{"formula": "α-cristobalite SiO2", "xc": "non-SCC DFTB (tight binding)", "total energy with respect to the P6322 structure [meV per atom]": -8.08}